Simulation summary

Sn$_5$InSr$_2$ [Immm] by DFT-r2SCAN => mean Bader basin volume V$_{Bader}$ of Sr 19.8 Å^3, mean Bader basin volume V$_{Bader}$ of In 28.5 Å^3, mean Bader basin volume V$_{Bader}$ of Sn 32.1 Å^3
LaGeO3Cl [C2/m] by DFT-r2SCAN => mean Bader basin volume V$_{Bader}$ of La 19.4 Å^3, mean Bader basin volume V$_{Bader}$ of Ge 6.5 Å^3, mean Bader basin volume V$_{Bader}$ of O 13.7 Å^3, mean Bader basin volume V$_{Bader}$ of Cl 29.9 Å^3
Ni$_3$Sc$_2$B$_6$ [Cmmm] by DFT-r2SCAN => mean Bader basin volume V$_{Bader}$ of Sc 9.6 Å^3, mean Bader basin volume V$_{Bader}$ of Ni 11.1 Å^3, mean Bader basin volume V$_{Bader}$ of B 8.8 Å^3
V$_3$Br$_7$Cl [P3m1] by r2SCAN+U+rVV10 => mean Bader basin volume V$_{Bader}$ of V 10.7 Å^3, mean Bader basin volume V$_{Bader}$ of Br 32.4 Å^3, mean Bader basin volume V$_{Bader}$ of Cl 26.7 Å^3
AuCuLa [P$\bar{6}$m2] by DFT-r2SCAN => mean Bader basin volume V$_{Bader}$ of La 22.2 Å^3, mean Bader basin volume V$_{Bader}$ of Cu 18.4 Å^3, mean Bader basin volume V$_{Bader}$ of Au 27.2 Å^3
In$_5$La$_3$O$_{12}$ [Ia$\bar{3}$d] by DFT-r2SCAN => mean Bader basin volume V$_{Bader}$ of La 18.1 Å^3, mean Bader basin volume V$_{Bader}$ of In 13.8 Å^3, mean Bader basin volume V$_{Bader}$ of O 14.6 Å^3
Zn$_5$Ag$_6$Cu [Immm] by DFT-r2SCAN => mean Bader basin volume V$_{Bader}$ of Cu 13.1 Å^3, mean Bader basin volume V$_{Bader}$ of Ag 17.5 Å^3, mean Bader basin volume V$_{Bader}$ of Zn 13.3 Å^3
Ni$_4$La$_2$LiSi$_3$ [P$\bar{4}$m2] by DFT-r2SCAN => mean Bader basin volume V$_{Bader}$ of Li 3.2 Å^3, mean Bader basin volume V$_{Bader}$ of La 20.5 Å^3, mean Bader basin volume V$_{Bader}$ of Ni 16.3 Å^3, mean Bader basin volume V$_{Bader}$ of Si 17.4 Å^3